Simulation summary

GGA-PBEsol run on MgHg₂Be₂ZnS₆ (space group Cm, monoclinic) finished: formation energy = -0.77 eV per atom